HSE06 on r2SCAN geometries run on InGaZnO4 in the amorphous state, O atom (bonded to 3 In and 1 Zn; 2.62 Å from the defect) at interstitial H (charge -1; as H on metal; nearest metals Ga at 1.6 Å, In at 2.1 Å, In at 2.7 Å, Zn at 3.3 Å and In at 3.4 Å) (remark: such values missed their lab check; a learned potential made the glass; usually not the lowest form at this charge) finished: electric quadrupole coupling constant C_Q of the O-17 nucleus = 2.80 MHz